{"compound": "Ag8InGa2", "space_group": "Cm", "method": "PBEsol", "average volume per atom [Å^3/atom]": 16.9}
{"compound": "CdHg2Zn2S5", "space_group": "Cm", "method": "HSE06", "average volume per atom [Å^3/atom]": 23.3}
{"compound": "vanadyl dibromide", "space_group": "Immm", "method": "r2SCAN+D3(BJ)", "average volume per atom [Å^3/atom]": 20.9}
{"compound": "Ag2Cu7Al3", "space_group": "Imm2", "method": "r2SCAN+D3(BJ)-ATM", "average volume per atom [Å^3/atom]": 13.0}
{"compound": "ScAsS4", "space_group": "I-4", "method": "r2SCAN+D3(BJ)-ATM", "average volume per atom [Å^3/atom]": 24.9}
{"compound": "PtIn4", "space_group": "P4/nbm", "method": "PBEsol", "average volume per atom [Å^3/atom]": 23.2}
{"compound": "MgZnLa2Sn2", "space_group": "Immm", "method": "r2SCAN+SOC", "average volume per atom [Å^3/atom]": 27.6}
{"compound": "YScAg4", "space_group": "Cmmm", "method": "r²SCAN", "average volume per atom [Å^3/atom]": 19.9}
{"compound": "SrCaCr2O8", "space_group": "I-4m2", "method": "PBEsol", "average volume per atom [Å^3/atom]": 14.4}
{"compound": "Ru8Si", "space_group": "C2/m", "method": "r²SCAN", "average volume per atom [Å^3/atom]": 13.5}
{"compound": "BeZn3S4", "space_group": "I-42m", "method": "r²SCAN", "average volume per atom [Å^3/atom]": 18.1}
{"compound": "Al3Ga5P4As4", "space_group": "P-1", "method": "HSE06", "remark": "doubtful: this method may have relaxed the cell to another structure than the given one", "average volume per atom [Å^3/atom]": 18.7}
{"compound": "ScAl2In3N6", "space_group": "P31m", "method": "PBEsol", "average volume per atom [Å^3/atom]": 13.5}
{"compound": "CoPtNi2Al4", "space_group": "P4mm", "method": "PET-OMat-S (machine-learned potential)", "average volume per atom [Å^3/atom]": 12.6}
{"compound": "TaRhNi4", "space_group": "F-43m", "method": "MACE-MPA-0 (machine-learned potential)", "average volume per atom [Å^3/atom]": 12.4}
{"compound": "HfNiGe", "space_group": "P63mc", "method": "PBEsol", "average volume per atom [Å^3/atom]": 15.2}